AgCuZnGeTe$_{4}$ in I$\bar{4}$; r²SCAN+rVV10; Ag RMS displacement per axis at 298 K 0.157 Å; Cu RMS displacement per axis at 298 K 0.136 Å; Zn RMS displacement per axis at 298 K 0.132 Å; Ge RMS displacement per axis at 298 K 0.107 Å; Te RMS displacement per axis at 298 K 0.115 Å